DFT results

We ran r2SCAN meta-GGA on Na₃LiNb₄O₁₂ (sodium lithium niobium oxide) in No. 5 (-1.5% biaxial strain in the (001) plane) and found that its volume is 13 Å^3/atom.
We ran GFN1-xTB (tight binding) on SiSn in No. 160 (-0.5% biaxial strain in the (0001) plane) and found that its volume is 27 Å^3/atom.